Calculated properties

formula & symmetry & system & theory & result \\
\hline
triclinic barium pyrovanadate & P-1 & for T = 600 K & r²SCAN & lattice thermal conductivity (a) 0.74 W/(m K); lattice thermal conductivity (b) 0.71 W/(m K); lattice thermal conductivity (c) 0.89 W/(m K) \\
monoclinic zirconium trisulfide & P21/m & for T = 300 K & r2SCAN+rVV10 & median speed (heat carriers along the best direction) 2.9 km/s; median lifetime (heat carriers along the best direction) 19 ps \\
tetragonal Mn2Ga5 & P4/mbm & Ga 2p photoelectron line, reference: gallium, in space group 64 & r²SCAN & binding energy from the Fermi level 1116.45 eV; binding energy shift 0.05 eV; initial state part of the shift 0.06 eV; screening part of the shift -0.01 eV \\
trigonal InAl2F9 & P321 & - & r²SCAN & mean phonon frequency (In) 191 cm-1; mean phonon frequency (Al) 458 cm-1; mean phonon frequency (F) 336 cm-1 \\